Calculated properties

compound & space group & theory & result \\
\hline
Nb2NiMg3O9 & P321, No. 150 & r2SCAN & shear modulus 79 GPa; Young's modulus 205 GPa \\
Hf9Sc4S24(001) surface & C2/m, No. 12 & r²SCAN+rVV10 & ionization energy 6.05 eV \\
Sn2InCuCo2Ta2Hf & P3m1, No. 156 & r2SCAN & net moment 0.00 μB/atom \\
CaZnC2O6 & P-421m, No. 113 & PBE0 & volume 12.1 Å³/atom \\
ScRb3As2 & Ibam, No. 72 & r2SCAN & density 3.36 g/cm³; energy above competing phases -50 meV/atom; cohesive energy 2.85 eV/atom \\
WSnCu6S8 & P-4m2, No. 115 & r2SCAN & shear modulus 26 GPa; Young's modulus 70 GPa \\
HfGa2ZnN4 & Pmn21, No. 31 & HSE06 & calculated band gap 3.43 eV \\
Mo2P (dimolybdenum phosphide) & Pnnm, No. 58 & r2SCAN & shear modulus 108 GPa; Young's modulus 283 GPa \\
Ti4N5H(130) surface & I4, No. 79 & r2SCAN & adsorption energy of whole NH3 in r2SCAN -0.96 eV \\
Cu2O (cuprous oxide) & Pbcm, No. 57 & r²SCAN+U+rVV10 & net moment 0.00 μB/atom \\
BaPtO3 (barium platinate) & Pbca, No. 61 & r2SCAN & bulk modulus 78 GPa \\
Ba3SiO4(O2) & C2/c & r2SCAN & volume 16.7 Å³/atom \\